Simulation summary

## Cu2CdGeSeS3 (P1), P1 ordering, 50% unlike pairs
HSE results
calculated band-gap energy: 1.37 eV

## Sr4SSe3 (Cmmm)
HSE results
calculated band-gap energy: 3.15 eV

## In4Al2PSb5 (P3m1)
PBEsol0 results
calculated band-gap energy: 0.56 eV

## IrSbSe (P2_1/c)
r²SCAN results
calculated band-gap energy: 0.43 eV

## BaCuAg2In (I4mm), +3% axial strain in the [001] direction
optB88-vdW results
calculated band-gap energy: 0.00 eV

## Sr4Sb2O (I4mm)
HSEsol results
calculated band-gap energy: 1.47 eV

## Mg3SnSe2Te2 (P4/mmm)
HSE results
calculated band-gap energy: 0.00 eV

## Mg2SnCdS4 (C2/m), lattice fixed to that of Mg2SnCdSe4
HSE results
calculated band-gap energy: 1.56 eV

## TaGeW2Si2 (Amm2)
HSEsol results
calculated band-gap energy: 0.00 eV

## PdPtSi2 (Pmc2_1)
GGA-PBEsol results
calculated band-gap energy: 0.00 eV

## C6H4N2O4 (P2_1/c)
HSE06+D3(BJ) results
calculated band-gap energy: 3.28 eV

## Ti2Nb3Co5 (P4/mmm), lattice fixed to that of Ti2Nb3Ru5
r2SCAN+rVV10 results
calculated band-gap energy: 0.00 eV

## K2NaAg3C6 (C2/m)
EV93 results
calculated band-gap energy: 2.37 eV

## PbHg2BeTe4 (R3m)
HSE results
calculated band-gap energy: 0.71 eV

## MnPd8 (I4/mmm), -0.5% (110) biaxial strain
HSE results
calculated band-gap energy: 0.00 eV

## Pb2SnSiP4 (I-4)
HSE results
calculated band-gap energy: 0.42 eV

## PtAu4Cu3 (Pmmm)
HISS results
calculated band-gap energy: 0.00 eV

## Mn3Fe2Pd2 (R3m), lattice fixed to that of Mn3Fe2Co2
HISS results
calculated band-gap energy: 0.00 eV

## K2LaSbTe3S (Pm)
HSE results
calculated band-gap energy: 1.91 eV

## HfCl4 (P2/c), -2% biaxial strain in the (001) plane
HSE06@PBE results
calculated band-gap energy: 5.33 eV

## PbSn2Mg2Te5 (I4mm), +2% axial strain in the [110] direction
M06-SX results
calculated band-gap energy: 0.93 eV

## Al8C2S7O (Cm), +0.75% (010) biaxial strain
AM05 results
calculated band-gap energy: 2.04 eV

## CuAu-I ordered InGaAs2 (P-4m2)
r2SCAN+D3(BJ) results
calculated band-gap energy: 0.29 eV
observed: Ga0.5In0.5As (alloy): band gap 0.8 eV (polycrystal, 100 K, direct, n = 5e16 to 2.5e18 cm-3, photoconductivity)

## Ca2BiTaO6 (Fm-3m)
PBE0@PBE results
calculated band-gap energy: 3.62 eV